formula & space group & theory & density of states within about 0.2 eV of the Fermi energy [states/eV per atom] \\
\hline
tetragonal Au-Ag-Pb compound AuAgPb4 & P4/mmm, tetragonal & DFT-PBEsol & 0.604 \\
hexagonal Mg-Cu-Zn compound MgCu2Zn3 & P6/mmm, hexagonal & OFR2 & 0.271 \\